Calculated properties

| compound | symmetry | system | theory | result |
|---|---|---|---|---|
| Nb2Mo2CN3 | P3m1, No. 156 | - | DFT-r2SCAN | density of states within about 0.4 eV of the Fermi level 0.399 states/eV per atom |
| La2Rh3CuGa4 | P-4m2, No. 115 | Pt substituting for Rh (4-fold site), 16.7% Pt | HISS | density of states within about 0.4 eV of the Fermi level 0.554 states/eV per atom |
| Ta2Sn3Se10 | P-1, No. 2 | neutral Ta vacancy, 30-atom cell | DFT-r2SCAN | density of states within about 0.4 eV of the Fermi level 0.275 states/eV per atom |
| VTi3C3N | R3m, No. 160 | - | DFT-HSE06 | density of states within about 0.4 eV of the Fermi level 0.237 states/eV per atom |
| Pd6Cu2Ge | C2/m | - | DFT-r2SCAN | density of states within about 0.4 eV of the Fermi level 0.518 states/eV per atom |
| Hf3VZn8 | Cm, No. 8 | Ga substituting for Zn (site 2 of 4), 1 in 24 | DFT-HSE06 | density of states within about 0.4 eV of the Fermi level 0.348 states/eV per atom; spin polarisation near the Fermi level -5.06 %; net spin moment of the cell 3.763 μB; largest spin moment on one atom 2.841 μB |
| Ti2AsPSe8 | C2/m, No. 12 | - | r2SCAN+D3(BJ) | density of states within about 0.4 eV of the Fermi level 0.356 states/eV per atom; energy of mixing from TiAsSe4 and TiPSe4 in the P2/m structure 1.722 meV/atom |
| Mg6ZnGa | Fmmm, No. 69 | Sn substituting for Mg (next to 2 Ga, 8 Mg and 2 Zn), 1 in 24 | DFT-HSE06 | density of states within about 0.4 eV of the Fermi level 0.344 states/eV per atom |